At the r2SCAN meta-GGA level, Ag incorporated on the Au sublattice (site 1 of 3) in orthorhombic Ni₃Au₅ (Cmmm) (substituted fraction x = 1/20) shows a D(E) averaged from about 0.4 eV below to about 0.4 eV above EF of 0.892 states/eV per atom, a spin polarization near the Fermi level of -62.35 %, a cell spin magnetic moment of 6.371 μ_B and a largest atomic spin magnetic moment of 0.760 μ_B.
According to r2SCAN meta-GGA, P incorporated on the Sb sublattice in cubic CuSbF₆ (copper(I) hexafluoroantimonate) (Fm3̄m) (substituted fraction x = 1/4) has a D(E) averaged from about 0.4 eV below to about 0.4 eV above EF of 0.161 states/eV per atom, a spin polarization near the Fermi level of -61.49 %, a cell spin magnetic moment of 0.667 μ_B and a largest atomic spin magnetic moment of 0.285 μ_B.
At the MS-B86bl level, neutral antisite Mo on the Sc sublattice in rhombohedral Sc₂MoAl₃ (R3̄m) (24-atom simulation cell) shows a D(E) averaged from about 0.4 eV below to about 0.4 eV above EF of 0.691 states/eV per atom.
According to r2SCAN+rVV10, PdAg3 (Pmmn) has a D(E) averaged from about 0.4 eV below to about 0.4 eV above EF of 0.256 states/eV per atom.
At the HSE06 hybrid DFT level, the neutral Te vacancy (site 1 of 2) in monoclinic Y₆SbTe₃S₂ (C2/m) (36-atom simulation cell) shows a D(E) averaged from about 0.4 eV below to about 0.4 eV above EF of 0.375 states/eV per atom.
At the GGA-PBEsol level, Br incorporated on the C sublattice in antiperovskite Ti₃AlC (Br doping level: 25%) shows a D(E) averaged from about 0.4 eV below to about 0.4 eV above EF of 0.799 states/eV per atom.
At the GGA-PBEsol level, tetragonal Ta₅VSi₂ (P4̄m2) shows a D(E) averaged from about 0.4 eV below to about 0.4 eV above EF of 1.004 states/eV per atom, a Hill-averaged shear modulus GH of 81.39 GPa, a Young's modulus E in the Hill approximation of 216.1 GPa, a highest Gamma-point phonon wavenumber of the calculated cell of 295.9 cm-1, an isotropic Poisson ratio (VRH) of 0.327 and an isotropic aggregate VP of 4.876 km/s.
According to HSE06 hybrid DFT, orthorhombic Sc₃FeAg₂ (Cmmm) has a D(E) averaged from about 0.4 eV below to about 0.4 eV above EF of 0.564 states/eV per atom.
According to GGA-PBEsol, orthorhombic ZrNbCN (Pmm2) has a D(E) averaged from about 0.4 eV below to about 0.4 eV above EF of 0.331 states/eV per atom.
At the HSEsol level, Fe incorporated on the Ru sublattice in tetragonal La₂RuNi₃Si₄ (P4̄m2) (substituted fraction x = 1/4) shows a D(E) averaged from about 0.4 eV below to about 0.4 eV above EF of 0.336 states/eV per atom.
At the GGA-PBEsol level, a neutral Pt-on-Ni antisite in CoPtNiSi3 (R3m) (24-atom cell) shows a D(E) averaged from about 0.4 eV below to about 0.4 eV above EF of 0.482 states/eV per atom.
At the r2SCAN meta-GGA level, the neutral Hf vacancy (3-fold site) in Hf₃AlC₂ MAX phase (36-atom simulation cell) shows a D(E) averaged from about 0.4 eV below to about 0.4 eV above EF of 0.272 states/eV per atom.